Computed values

We ran DFT-PBEsol on Mo3W (space group No. 65) and found that its mean atomic volume is 15.5 Å³/atom.